Calculated properties

Task: estimate the r²SCAN result for MnFeGa [No. 107].
Answer: saturation magnetization 1.75 T and DOS spin polarization at EF -62 %